Formula	Symmetry	Case	Theory	Remark	Substitution energy [eV]
Co-Cu-Al compound CoCu2Al4	C2/m, #12	Ni replacing Cu, substituted fraction x = 1/10	r2SCAN	-	-0.75
3R beta-CuCNS	R3m	Se substituting for S, 1 in 8	r2SCAN	-	0.56
ScHf3Al8	P3m1	Sn substituting for Al (site 3 of 4), 1 in 24	r²SCAN+rVV10+SOC	doubtful: it includes the strain energy of another functional's geometry	0.92
BaRh2SnAs	I4mm	Zn substituting for As, 1 in 5	BEEF-vdW	doubtful: it includes the strain energy of another functional's geometry	1.00
cadmium silicon diphosphide chalcopyrite	-	Bi replacing Cd, substituted fraction x = 1/10	PBEsol+D3(BJ)	doubtful: it includes the strain energy of another functional's geometry	2.15
distrontium stannate (Sr2SnO4)	Cmce, #64	Nb replacing Sn, substituted fraction x = 1/4	PBEsol	-	-2.29
barium lanthanum tantalum oxide (Ba2LaTaO6)	R-3, #148	Pt replacing Ta, substituted fraction x = 1/4	r²SCAN+D3(BJ)-ATM	-	9.70
ferroelectric lithium metatantalate	R3c, #161	Cd replacing Li, substituted fraction x = 1/8	r2SCAN	doubtful	4.17